First-principles data

Task: estimate the r²SCAN result for AgIr3La2Sb4 (space group P-4m2, No. 115).
Answer: average Bader volume per La atom 22.7 Å^3, average Bader volume per Ir atom 24.5 Å^3, average Bader volume per Ag atom 19.4 Å^3 and average Bader volume per Sb atom 21.8 Å^3

Q: What does r²SCAN give for AlSc2Y (space group P4/mmm, No. 123)?
A: The average Bader volume per Y atom is 20.2 Å^3, the average Bader volume per Sc atom is 18.5 Å^3 and the average Bader volume per Al atom is 37.9 Å^3.

Q: What does r²SCAN give for In2La8Zn (space group C2/m, No. 12)?
A: The average Bader volume per La atom is 30.8 Å^3, the average Bader volume per Zn atom is 31.8 Å^3 and the average Bader volume per In atom is 39.7 Å^3.

Q: What does r²SCAN give for CaMgS8Sc4 (space group R3m, No. 160)?
A: The average Bader volume per Ca atom is 14.8 Å^3, the average Bader volume per Mg atom is 5.8 Å^3, the average Bader volume per Sc atom is 10.8 Å^3 and the average Bader volume per S atom is 32.1 Å^3.

Task: estimate the r²SCAN result for Hf6PSi2 (space group P-62m, No. 189).
Answer: average Bader volume per Hf atom 16.4 Å^3, average Bader volume per Si atom 23.4 Å^3 and average Bader volume per P atom 20.7 Å^3

Q: What does r2SCAN+U give for anapaite (Ca2Fe(PO4)2·4H2O)?
A: The average Bader volume per Ca atom is 12.0 Å^3, the average Bader volume per Fe atom is 9.9 Å^3, the average Bader volume per H atom is 1.5 Å^3, the average Bader volume per P atom is 2.8 Å^3 and the average Bader volume per O atom is 15.2 Å^3.

Task: estimate the r²SCAN result for Ag6CaY2 (space group P6/mmm, No. 191).
Answer: average Bader volume per Ca atom 14.5 Å^3, average Bader volume per Y atom 17.1 Å^3 and average Bader volume per Ag atom 25.5 Å^3

Q: What does r²SCAN give for AlSn3Sr3 (space group C2/m, No. 12)?
A: The average Bader volume per Sr atom is 22.2 Å^3, the average Bader volume per Al atom is 20.7 Å^3 and the average Bader volume per Sn atom is 45.3 Å^3.

Q: What does r²SCAN give for CaCu2In5 (space group Immm, No. 71)?
A: The average Bader volume per Ca atom is 16.7 Å^3, the average Bader volume per Cu atom is 18.8 Å^3 and the average Bader volume per In atom is 24.8 Å^3.

Task: estimate the r²SCAN result for CuPt3Si5 (space group C2/c, No. 15).
Answer: average Bader volume per Pt atom 22.9 Å^3, average Bader volume per Cu atom 12.2 Å^3 and average Bader volume per Si atom 12.0 Å^3

Task: estimate the r²SCAN result for BiO3Sb (space group C2/c, No. 15).
Answer: average Bader volume per Bi atom 19.3 Å^3, average Bader volume per Sb atom 22.1 Å^3 and average Bader volume per O atom 14.9 Å^3

Task: estimate the r²SCAN result for CaP3Pd10 (space group Fm-3m, No. 225).
Answer: average Bader volume per Ca atom 12.6 Å^3, average Bader volume per Pd atom 17.1 Å^3 and average Bader volume per P atom 12.4 Å^3

Task: estimate the r²SCAN result for Ba2O6PaRh (space group Fm-3m, No. 225).
Answer: average Bader volume per Ba atom 22.5 Å^3, average Bader volume per Rh atom 11.7 Å^3, average Bader volume per Pa atom 14.8 Å^3 and average Bader volume per O atom 12.8 Å^3

Task: estimate the r2SCAN+rVV10 result for Y3GeTe2 (space group C2/m).
Answer: average Bader volume per Y atom 16.8 Å^3, average Bader volume per Ge atom 36.1 Å^3 and average Bader volume per Te atom 40.5 Å^3

Task: estimate the r2SCAN+rVV10 result for Br8HgLi3Na3 (space group R-3m, No. 166).
Answer: average Bader volume per Na atom 9.3 Å^3, average Bader volume per Li atom 4.0 Å^3, average Bader volume per Hg atom 20.8 Å^3 and average Bader volume per Br atom 38.1 Å^3

Task: estimate the r²SCAN result for In2MgRh2 (space group Imma, No. 74).
Answer: average Bader volume per Mg atom 6.1 Å^3, average Bader volume per Rh atom 22.9 Å^3 and average Bader volume per In atom 21.0 Å^3

Task: estimate the r²SCAN result for CaGa2NiRu (space group I-4m2, No. 119).
Answer: average Bader volume per Ca atom 13.7 Å^3, average Bader volume per Ni atom 16.1 Å^3, average Bader volume per Ru atom 21.5 Å^3 and average Bader volume per Ga atom 18.1 Å^3

Q: What does r2SCAN+U give for Br6In2PuRb (space group R3, No. 146)?
A: The average Bader volume per Rb atom is 29.1 Å^3, the average Bader volume per In atom is 34.0 Å^3, the average Bader volume per Pu atom is 21.9 Å^3 and the average Bader volume per Br atom is 43.3 Å^3.

Q: What does r²SCAN give for Mg2PN3 (space group Cmc21)?
A: The average Bader volume per Mg atom is 5.1 Å^3, the average Bader volume per P atom is 3.5 Å^3 and the average Bader volume per N atom is 17.0 Å^3.

Q: What does r²SCAN give for Ce4Rh12Si (space group Im-3m, No. 229)?
A: The average Bader volume per Ce atom is 16.7 Å^3, the average Bader volume per Rh atom is 17.1 Å^3 and the average Bader volume per Si atom is 8.3 Å^3.

Task: estimate the r2SCAN+U result for CoNa2O6Te (space group Cc, No. 9).
Answer: average Bader volume per Na atom 8.0 Å^3, average Bader volume per Co atom 6.7 Å^3, average Bader volume per Te atom 8.8 Å^3 and average Bader volume per O atom 14.2 Å^3

Q: What does r²SCAN give for EuCoGe3 (space group I4mm)?
A: The average Bader volume per Eu atom is 18.5 Å^3, the average Bader volume per Co atom is 14.3 Å^3 and the average Bader volume per Ge atom is 19.2 Å^3.

Q: What does r2SCAN+rVV10 give for C22H42N4NiO6 (space group P-1, No. 2)?
A: The average Bader volume per N atom is 9.5 Å^3, the average Bader volume per H atom is 6.2 Å^3, the average Bader volume per Ni atom is 8.9 Å^3, the average Bader volume per C atom is 7.4 Å^3 and the average Bader volume per O atom is 16.1 Å^3.

Q: What does r2SCAN+rVV10 give for BrClMg (space group P21/m, No. 11)?
A: The average Bader volume per Mg atom is 5.6 Å^3, the average Bader volume per Br atom is 36.0 Å^3 and the average Bader volume per Cl atom is 31.8 Å^3.

Task: estimate the r²SCAN result for Ga2La3Zn (space group P4/mmm, No. 123).
Answer: average Bader volume per La atom 25.1 Å^3, average Bader volume per Zn atom 27.0 Å^3 and average Bader volume per Ga atom 29.2 Å^3

Task: estimate the r2SCAN+rVV10 result for AsCaClZn (space group R-3m, No. 166).
Answer: average Bader volume per Ca atom 13.6 Å^3, average Bader volume per Zn atom 14.8 Å^3, average Bader volume per As atom 29.5 Å^3 and average Bader volume per Cl atom 33.7 Å^3

Q: What does r2SCAN+U+rVV10 give for I6NaTi2 (space group C2, No. 5)?
A: The average Bader volume per Na atom is 10.1 Å^3, the average Bader volume per Ti atom is 12.7 Å^3 and the average Bader volume per I atom is 47.2 Å^3.

Q: What does r2SCAN+rVV10 give for GeRbSe3Tl (space group C2/m, No. 12)?
A: The average Bader volume per Rb atom is 28.8 Å^3, the average Bader volume per Tl atom is 32.2 Å^3, the average Bader volume per Ge atom is 15.6 Å^3 and the average Bader volume per Se atom is 36.9 Å^3.

Task: estimate the r²SCAN result for C3MoTi2 (space group Pnma, No. 62).
Answer: average Bader volume per Ti atom 7.7 Å^3, average Bader volume per Mo atom 11.0 Å^3 and average Bader volume per C atom 11.5 Å^3

Task: estimate the r²SCAN result for Au3GeP7 (space group P21/m, No. 11).
Answer: average Bader volume per Au atom 21.9 Å^3, average Bader volume per Ge atom 15.6 Å^3 and average Bader volume per P atom 17.7 Å^3

Q: What does r²SCAN give for MgN2O6 (space group Pa-3, No. 205)?
A: The average Bader volume per Mg atom is 4.9 Å^3, the average Bader volume per N atom is 5.7 Å^3 and the average Bader volume per O atom is 14.5 Å^3.

Task: estimate the r²SCAN result for AgCa2Ge3 (space group Fmmm, No. 69).
Answer: average Bader volume per Ca atom 14.8 Å^3, average Bader volume per Ag atom 26.0 Å^3 and average Bader volume per Ge atom 27.0 Å^3